First-principles data

Task: estimate the r2SCAN+rVV10 with HSE06 band edges result for hexagonal BaAgP(10-12) on cubic NbRuSb(110).
Answer: valence offset (film less substrate) 0.29 eV and conduction offset (film less substrate) 0.03 eV